Computed values

formula, symmetry, case, measured, method, result
ReErSi3, #194, -, -, r²SCAN, atomic volume 16.9 Å³ per atom
IrAg3O4, #2, -, -, r²SCAN, density 8.78 g/cc; atomisation energy per atom 3.81 eV/atom; N(E_F) 0.106 per eV per atom
Nb2CsI7, #43, -, -, r2SCAN+rVV10, E_form -0.84 eV/atom
caesium hexafluorogermanate, #225, -, -, r²SCAN, B_0 19 GPa
yttrium oxytungstate, #121, -, -, GGA-PBE, total magnetic moment per atom 0.00 μ_B/atom
Mn2SrH6, #227, -, -, r²SCAN, density 4.28 g/cc; signed distance to the hull of all other phases (positive above) 75 meV per atom; atomisation energy per atom 2.72 eV/atom; N(E_F) 0.29 per eV per atom
Ni2PtP6, P21, -, -, r²SCAN, density 6.39 g/cc; signed distance to the hull of all other phases (positive above) 43 meV per atom; atomisation energy per atom 4.43 eV/atom; N(E_F) 0.04 per eV per atom
ThCr2Si2-type BaPd2As2, I4/mmm, -, -, BEEF-vdW, density 7.54 g/cc; N(E_F) 0.46 per eV per atom
beryllium tetrafluoroborate, #5, -, -, r²SCAN, density 2.11 g/cc; signed distance to the hull of all other phases (positive above) 30 meV per atom; atomisation energy per atom 5.22 eV/atom
C3O3N3Cl3, R32, -, -, HSE, calculated E_g (direct) 4.96 eV
TiFe2CuO6, #1, -, -, r2SCAN+U, density 5.16 g/cc; signed distance to the hull of all other phases (positive above) 74 meV per atom
OsLaSr2O6, #14, transition: Néel, -, r2SCAN fit to orders, θ_CW (fit to energies of magnetic configurations) -193 K
NiO, Fm-3m, -, density = 6.8 g/cm³ (theoretical density), r2SCAN+U, density 6.78 g/cc; signed distance to the hull of all other phases (positive above) -153 meV per atom
NbMgK2F6, #225, -, -, r²SCAN, atomic volume 14.5 Å³ per atom
PaAsTe, #129, -, -, r²SCAN, density 9.23 g/cc; signed distance to the hull of all other phases (positive above) 35 meV per atom; atomisation energy per atom 4.86 eV/atom; N(E_F) 0.73 per eV per atom
Cs2NiPO5H, #11, -, -, r²SCAN, E_form -1.94 eV/atom